{"formula": "non-crystalline SiO2 with 4.1 surface OH groups per square nanometer", "case": "reaction OH* + Si(OH)(OtBu)3 → C12H27O4Si* + H2O (Si(OH)(OtBu)3 = tris(tert-butoxy)(hydroxy)silane) at a full inhibitor layer of (dimethylamino)trimethylsilane (bound by SiMe3(NMe2) + H* → SiC3H9* + C2H7N; 2.8 per nm²), cell footprint 1.45 nm², gas pressure set to 10 Pa", "xc": "transition-state theory on r²SCAN+rVV10", "remark": "not checked against measurements; one patch of a glass that a learned potential made; the slab has a lower form; with estimated vibrations", "log10 of the net rate per site in s⁻¹ at 150 °C, ignoring competing reactions": -27.7, "log10 of the net rate per site in s⁻¹ at 250 °C, ignoring competing reactions": -23.0, "log10 of the net rate per site in s⁻¹ at 350 °C, ignoring competing reactions": -19.9}
{"formula": "amorphous Si3N4 with 4.3 NH2 and 4.3 NH per nm², carrying the product of N-H* + Ru(dmpd)2 → N-Ru(dmpd)* + Hdmpd", "case": "reaction Ru(dmpd)* + H2 → RuH(dmpd)* + H* (with that H on an atom that held the fragment), cell footprint 1.16 nm², gas pressure set to 10 Pa", "xc": "transition-state theory on ωB97M-V//r²SCAN+rVV10", "remark": "not checked against measurements; its edge-sharing tetrahedra may be unusually reactive; one patch of a glass that a learned potential made; the precursor's own reaction is doubtful; the product can fall back, so it assumes a further step that takes 1 s; the slab has a lower form", "log10 of the net rate per site in s⁻¹ at 150 °C, ignoring competing reactions": -6.4, "log10 of the net rate per site in s⁻¹ at 250 °C, ignoring competing reactions": -7.2, "log10 of the net rate per site in s⁻¹ at 350 °C, ignoring competing reactions": -7.8, "log10 of the net rate per site in s⁻¹ at 450 °C, ignoring competing reactions": -8.2}